LuScNi2Al4 (space group Amm2), 1 + 1 superlattice
functional: r2SCAN
mean bond length at the Lu site for 13-fold coordination: 3.030 Å